Computed values

compound & case & method & remark & molecular ΔE$_{ads}$ (negative for binding) [eV] \\
\hline
amorphous InGaZnO$_4$ with 6.9 OH per square nanometre, following O-H* + MoOCl$_4$ → O-MoOCl$_3$* + HCl & H2 adsorbed, cell footprint 1.16 nm² & ωB97M-V//r2SCAN+rVV10 & not checked against measurements; one patch of a glass that a learned potential made; the precursor's own reaction is doubtful; the reference surface relaxed to a lower form; the slab has a lower form & -0.13 \\
bare W(110) & H2O adsorbed on a full inhibitor layer of aniline (bound by aniline → C6H6N* + ½ H2; 2.7 per nm²), 1.48 nm² cell & RPBE//r2SCAN+rVV10 & r2SCAN+rVV10 missed its lab check on layers' densities and losses & -0.11 \\
amorphous WO3 with 4.1 OH per nm² (a model of tungsten's native oxide), carrying the product of O-H* + Mo(NtBu)2(NMe2)2 → O-Mo(NtBu)2(NMe2)* + HNMe2 & H2 adsorbed, cell footprint 1.46 nm² & rev-vdW-DF2//r2SCAN+rVV10 & not checked against measurements; one patch of a glass that a learned potential made; the precursor's own reaction is doubtful & -0.10 \\
distorted bare cubic TaN(100) surface & HfCl4 adsorbed on a full inhibitor layer of (dimethylamino)trimethylsilane (bound by SiMe3(NMe2) → SiC5H14N* + ½ H2; 1.9 per nm²), cell footprint 1.54 nm² & optB88-vdW//r2SCAN+rVV10 & not checked against measurements; its electronic state is in doubt; the ideal slab's distortion is peculiar to this cell & -2.49 \\
bare TiN(100) & tricarbonyl(1,3-cyclohexadiene)ruthenium adsorbed on a full inhibitor layer of ethanol (bound by EtOH → C2H5O* + ½ H2; 6.7 per nm²), 1.78 nm² cell & optB88-vdW//r2SCAN+rVV10 & not checked against measurements; its electronic state is in doubt & -0.61 \\
OH-covered m-HfO$_2$($\bar{1}$11) (terminal hydroxyls: 2.3 nm⁻², bridging hydroxyls: 2.3 nm⁻²) & MoO2Cl2 adsorbed on a full inhibitor layer of aniline (bound by aniline + OH* → C6H6N* + H2O; 4.6 per nm²), cell footprint 1.31 nm² & optB88-vdW//r2SCAN+rVV10 & not checked against measurements & -0.41 \\
Si0.5Ge0.5(100), with OH on each dimer's Si and H on its Ge, on alternate sides of the row & HfCl4 adsorbed on a full inhibitor layer of (dimethylamino)trimethylsilane (bound by SiMe3(NMe2) + H* → SiC3H9* + C2H7N; 3.3 per nm²), less one molecule per cell,, 1.22 nm² cell & HSE06-D3(BJ)//r2SCAN+rVV10 & not checked against measurements; one random arrangement of the alloy & -1.27 \\
Ru (0001), bare & tetrakis(dimethylamido)hafnium adsorbed on a full inhibitor layer of (diethylamino)trimethylsilane (bound by SiMe3(NEt2) → SiC7H18N* + ½ H2; 1.9 per nm²), less one molecule per cell,, cell footprint 1.57 nm² & rev-vdW-DF2//r2SCAN+rVV10 & not checked against measurements; the inhibitors move aside, over an unknown barrier & -2.81 \\
TiC (100), bare & tricarbonyl(trimethylenemethane)ruthenium adsorbed on a full inhibitor layer of butanethiol (bound by BuSH → C4H9S* + H*; 2.5 per nm²), less one molecule per cell,, cell footprint 1.21 nm² & r2SCAN+rVV10 & not checked against measurements & -1.62 \\
amorphous MoO3 with 4.1 OH per nm² (a model of molybdenum's native oxide) & dicarbonyl(methylcyclopentadienyl)(nitrosyl)molybdenum adsorbed, 1.46 nm² cell & rev-vdW-DF2//r2SCAN+rVV10 & not checked against measurements; one patch of a glass that a learned potential made & -0.94 \\
pristine C54-TiSi$_2$(001) & tris(acetylacetonato)ruthenium adsorbed, cell footprint 1.57 nm² & RPBE//r2SCAN+rVV10 & not checked against measurements; crowded by its periodic images; the adsorbed molecule has a nearly broken bond; the slab has a lower form & -2.87 \\
a-SiO$_2$ slab with 4.1 surface OH per nm² & bis(N,N'-diisopropylacetamidinato)cobalt adsorbed on a full inhibitor layer of (dimethylamino)trimethylsilane (bound by SiMe3(NMe2) + H* → SiC3H9* + C2H7N; 2.8 per nm²), cell footprint 1.45 nm² & r2SCAN+rVV10 & not checked against measurements; one patch of a glass that a learned potential made; the slab has a lower form & -0.80 \\